Calculated properties

| Crystal | Symmetry | System | Theory | Remark | Result |
|---|---|---|---|---|---|
| wurtzite AlN | - | substitutional molybdenum impurity at the aluminum site, +3 charge state, 1 × 10²⁰ defects per cm³, excluding phonon scattering by free carriers | PBEsol (partly with r2SCAN force constants) + T-matrix and Boltzmann transport | the same calculation in r2SCAN missed its lab check on dopants that give free carriers; the defect's scattering is probably a little low; from a small supercell, whose images affect the defect strongly | mean phonon-defect scattering rate at 2 THz (force-constant perturbation only) 0.59 ns⁻¹; mean phonon-defect scattering rate at 3 THz (force-constant perturbation only) 2.9 ns⁻¹; mean phonon-defect scattering rate at 4 THz (force-constant perturbation only) 8.7 ns⁻¹; mean phonon-defect scattering rate at 6 THz (force-constant perturbation only) 46 ns⁻¹; mean phonon-defect scattering rate at 8 THz (force-constant perturbation only) 110 ns⁻¹; mean phonon-defect scattering rate at 12 THz (force-constant perturbation only) 170 ns⁻¹ |
| zinc-blende GaAs | F-43m | F on As's site, neutral, F relaxed off the site, like an interstitial beside a vacancy, 1e20 defects/cm³ | PBEsol (partly with r2SCAN force constants) + T-matrix and Boltzmann transport | the same calculation in r2SCAN missed its lab check | mean phonon-defect scattering rate at 0.5 THz (force-constant perturbation only) 0.16 ns⁻¹; mean phonon-defect scattering rate at 1 THz (force-constant perturbation only) 4.4 ns⁻¹; mean phonon-defect scattering rate at 1.5 THz (force-constant perturbation only) 94 ns⁻¹; mean phonon-defect scattering rate at 2 THz (force-constant perturbation only) 66 ns⁻¹; mean phonon-defect scattering rate at 3 THz (force-constant perturbation only) 62 ns⁻¹; mean phonon-defect scattering rate at 4 THz (force-constant perturbation only) 87 ns⁻¹ |
| β-Ga2O3 | C2/m, no. 12 | substitutional beryllium impurity at the gallium site, Ga_tet site, -1 charge state, n_def = 1×10²⁰ cm⁻³, scattering by free carriers not included | r2SCAN + T-matrix and Boltzmann transport | this method missed its lab check on dopants that give free carriers; the defect's scattering is probably a little low; the change in the bonds probably reaches beyond the atoms calculated; the longest shear waves are probably too slow | mean phonon-defect scattering rate at 1 THz (force-constant perturbation only) 0.052 ns⁻¹ |
| 4H-SiC | - | substitutional gallium impurity at the carbon site, 4H polytype, hexagonal carbon site, q = +1, 2 unpaired spins, without phonon-carrier scattering, defect density 1e20 cm⁻³ | r2SCAN + T-matrix and Boltzmann transport | this method missed its lab check on dopants that give free carriers; the defect's scattering is probably a little low; leaves out scattering by the defect's spin or reorientation | mean phonon-defect scattering rate at 2 THz (force-constant perturbation only) 1.1 ns⁻¹; mean phonon-defect scattering rate at 3 THz (force-constant perturbation only) 6.8 ns⁻¹; mean phonon-defect scattering rate at 4 THz (force-constant perturbation only) 31 ns⁻¹; mean phonon-defect scattering rate at 6 THz (force-constant perturbation only) 260 ns⁻¹; mean phonon-defect scattering rate at 8 THz (force-constant perturbation only) 250 ns⁻¹; mean phonon-defect scattering rate at 12 THz (force-constant perturbation only) 130 ns⁻¹ |
| diamond cubic Si | Fd-3m | interstitial Cr, charge +1, 5 unpaired electrons, no free-carrier scattering, 1e20 defects/cm³ | HSE06 (partly with r2SCAN force constants) + T-matrix and Boltzmann transport | the same calculation in r2SCAN missed its lab check on dopants that give free carriers; leaves out scattering by the defect's spin or reorientation | mean phonon-defect scattering rate at 1 THz (force-constant perturbation only) 0.0037 ns⁻¹; mean phonon-defect scattering rate at 1.5 THz (force-constant perturbation only) 0.019 ns⁻¹; mean phonon-defect scattering rate at 2 THz (force-constant perturbation only) 0.065 ns⁻¹; mean phonon-defect scattering rate at 3 THz (force-constant perturbation only) 0.80 ns⁻¹; mean phonon-defect scattering rate at 4 THz (force-constant perturbation only) 16 ns⁻¹; mean phonon-defect scattering rate at 6 THz (force-constant perturbation only) 42 ns⁻¹ |
| sapphire (Al2O3) | - | interstitial fluorine, -1 charge state, 1 × 10²⁰ defects per cm³, excluding phonon scattering by free carriers | HSE06 (partly with r2SCAN force constants) + T-matrix and Boltzmann transport | the same calculation in r2SCAN missed its lab check on dopants that give free carriers; the defect's scattering is probably a little low | mean phonon-defect scattering rate at 2 THz (force-constant perturbation only) 0.54 ns⁻¹; mean phonon-defect scattering rate at 3 THz (force-constant perturbation only) 2.7 ns⁻¹; mean phonon-defect scattering rate at 4 THz (force-constant perturbation only) 8.5 ns⁻¹; mean phonon-defect scattering rate at 6 THz (force-constant perturbation only) 71 ns⁻¹; mean phonon-defect scattering rate at 8 THz (force-constant perturbation only) 130 ns⁻¹; mean phonon-defect scattering rate at 12 THz (force-constant perturbation only) 160 ns⁻¹ |
| ZnInGaO4 | R3m | Be on In's site, ordered model, charge -1, Be relaxed off the site, no free-carrier scattering, 1e20 defects/cm³ | PBEsol (partly with r2SCAN force constants) + T-matrix and Boltzmann transport | the same calculation in r2SCAN missed its lab check on dopants that give free carriers; the defect's scattering is probably a little low; the real, disordered material conducts heat much less well | mean phonon-defect scattering rate at 0.5 THz (force-constant perturbation only) 0.024 ns⁻¹; mean phonon-defect scattering rate at 1 THz (force-constant perturbation only) 0.39 ns⁻¹; mean phonon-defect scattering rate at 1.5 THz (force-constant perturbation only) 2.2 ns⁻¹; mean phonon-defect scattering rate at 2 THz (force-constant perturbation only) 27 ns⁻¹; mean phonon-defect scattering rate at 3 THz (force-constant perturbation only) 71 ns⁻¹; mean phonon-defect scattering rate at 4 THz (force-constant perturbation only) 77 ns⁻¹ |
| wurtzite ZnO | P63mc, no. 186 | substitutional hafnium impurity at the zinc site, +2 charge state, 1 × 10²⁰ defects per cm³, excluding phonon scattering by free carriers | PBEsol (partly with r2SCAN force constants) + T-matrix and Boltzmann transport | the same calculation in r2SCAN missed its lab check on dopants that give free carriers; the defect's scattering is probably a little low; the change in the bonds probably reaches beyond the atoms calculated | mean phonon-defect scattering rate at 1.5 THz (force-constant perturbation only) 40 ns⁻¹; mean phonon-defect scattering rate at 2 THz (force-constant perturbation only) 48 ns⁻¹; mean phonon-defect scattering rate at 3 THz (force-constant perturbation only) 37 ns⁻¹; mean phonon-defect scattering rate at 4 THz (force-constant perturbation only) 32 ns⁻¹ |
| diamond-cubic Ge | Fd-3m, no. 227 | substitutional yttrium atom, charge state +1, off-center Y, free-carrier scattering neglected, defect concentration 1×10²⁰ cm⁻³ | r2SCAN + T-matrix and Boltzmann transport | this method missed its lab check on dopants that give free carriers; rough, as an atom is too loosely held to be harmonic; sensitive to a small gap between the defect's levels | mean phonon-defect scattering rate at 0.5 THz (force-constant perturbation only) 0.40 ns⁻¹; mean phonon-defect scattering rate at 1 THz (force-constant perturbation only) 170 ns⁻¹; mean phonon-defect scattering rate at 1.5 THz (force-constant perturbation only) 52 ns⁻¹; mean phonon-defect scattering rate at 2 THz (force-constant perturbation only) 130 ns⁻¹; mean phonon-defect scattering rate at 3 THz (force-constant perturbation only) 97 ns⁻¹; mean phonon-defect scattering rate at 4 THz (force-constant perturbation only) 31 ns⁻¹ |
| zinc-blende GeSi | F-43m | Hf on Si's site, ordered model, neutral, 1e20 defects/cm³ | HSE06 (partly with r2SCAN force constants) + T-matrix and Boltzmann transport | the same calculation in r2SCAN missed its lab check; from a small supercell, whose images affect the defect strongly; the real, disordered material conducts heat much less well | mean phonon-defect scattering rate at 0.5 THz (force-constant perturbation only) 0.066 ns⁻¹; mean phonon-defect scattering rate at 1 THz (force-constant perturbation only) 1.2 ns⁻¹; mean phonon-defect scattering rate at 1.5 THz (force-constant perturbation only) 9.1 ns⁻¹; mean phonon-defect scattering rate at 2 THz (force-constant perturbation only) 68 ns⁻¹; mean phonon-defect scattering rate at 3 THz (force-constant perturbation only) 150 ns⁻¹; mean phonon-defect scattering rate at 4 THz (force-constant perturbation only) 82 ns⁻¹ |
| α-GaN | - | substitutional barium impurity at the gallium site, -1 charge state, 1 × 10²⁰ defects per cm³, excluding phonon scattering by free carriers | r2SCAN + T-matrix and Boltzmann transport | this method missed its lab check on dopants that give free carriers; the defect's scattering is probably a little low | mean phonon-defect scattering rate at 1 THz (force-constant perturbation only) 0.35 ns⁻¹; mean phonon-defect scattering rate at 1.5 THz (force-constant perturbation only) 2.2 ns⁻¹; mean phonon-defect scattering rate at 2 THz (force-constant perturbation only) 11 ns⁻¹; mean phonon-defect scattering rate at 3 THz (force-constant perturbation only) 220 ns⁻¹; mean phonon-defect scattering rate at 4 THz (force-constant perturbation only) 85 ns⁻¹; mean phonon-defect scattering rate at 6 THz (force-constant perturbation only) 51 ns⁻¹ |
| MgO | Fm-3m | S on O's site, neutral, 1e20 defects/cm³ | HSE06 (partly with r2SCAN force constants) + T-matrix and Boltzmann transport | the same calculation in r2SCAN missed its lab check | mean phonon-defect scattering rate at 2 THz (force-constant perturbation only) 0.11 ns⁻¹; mean phonon-defect scattering rate at 3 THz (force-constant perturbation only) 0.79 ns⁻¹; mean phonon-defect scattering rate at 4 THz (force-constant perturbation only) 3.6 ns⁻¹; mean phonon-defect scattering rate at 6 THz (force-constant perturbation only) 49 ns⁻¹; mean phonon-defect scattering rate at 8 THz (force-constant perturbation only) 210 ns⁻¹; mean phonon-defect scattering rate at 12 THz (force-constant perturbation only) 190 ns⁻¹ |
| cubic diamond (C) | - | substitutional molybdenum atom, defect charge +1, spin moment 1 μB, 1×10²⁰ defects per cm³, phonon-electron scattering not included | PBEsol (partly with r2SCAN force constants) + T-matrix and Boltzmann transport | the same calculation in r2SCAN missed its lab check on dopants that give free carriers; leaves out scattering by the defect's spin or reorientation; rough, as its electronic state depends on the k-points; sensitive to a small gap between the defect's levels | mean phonon-defect scattering rate at 4 THz (force-constant perturbation only) 88 ns⁻¹; mean phonon-defect scattering rate at 6 THz (force-constant perturbation only) 190 ns⁻¹; mean phonon-defect scattering rate at 8 THz (force-constant perturbation only) 83 ns⁻¹; mean phonon-defect scattering rate at 12 THz (force-constant perturbation only) 190 ns⁻¹; mean phonon-defect scattering rate at 16 THz (force-constant perturbation only) 210 ns⁻¹; mean phonon-defect scattering rate at 24 THz (force-constant perturbation only) 120 ns⁻¹ |
| wurtzite InN | P63mc, no. 186 | substitutional phosphorus impurity at the indium site, +2 charge state, 1 × 10²⁰ defects per cm³, excluding phonon scattering by free carriers | HSE06 (partly with r2SCAN force constants) + T-matrix and Boltzmann transport | the same calculation in r2SCAN missed its lab check on dopants that give free carriers; the defect's scattering is probably a little low | mean phonon-defect scattering rate at 0.5 THz (force-constant perturbation only) 0.0042 ns⁻¹; mean phonon-defect scattering rate at 1 THz (force-constant perturbation only) 0.093 ns⁻¹; mean phonon-defect scattering rate at 1.5 THz (force-constant perturbation only) 0.80 ns⁻¹; mean phonon-defect scattering rate at 2 THz (force-constant perturbation only) 4.7 ns⁻¹; mean phonon-defect scattering rate at 3 THz (force-constant perturbation only) 61 ns⁻¹; mean phonon-defect scattering rate at 4 THz (force-constant perturbation only) 78 ns⁻¹ |
| cubic BAs | - | substitutional chromium impurity at the boron site, charge q = 0, 2S = 3, n_def = 1×10²⁰ cm⁻³ | PBEsol (partly with r2SCAN force constants) + T-matrix and Boltzmann transport | the same calculation in r2SCAN missed its lab check; leaves out scattering by the defect's spin or reorientation; from a small supercell, whose images affect the defect strongly; rough, as an atom is too loosely held to be harmonic | mean phonon-defect scattering rate at 1.5 THz (force-constant perturbation only) 100 ns⁻¹; mean phonon-defect scattering rate at 2 THz (force-constant perturbation only) 49 ns⁻¹; mean phonon-defect scattering rate at 3 THz (force-constant perturbation only) 51 ns⁻¹; mean phonon-defect scattering rate at 4 THz (force-constant perturbation only) 150 ns⁻¹; mean phonon-defect scattering rate at 6 THz (force-constant perturbation only) 78 ns⁻¹; mean phonon-defect scattering rate at 8 THz (force-constant perturbation only) 66 ns⁻¹ |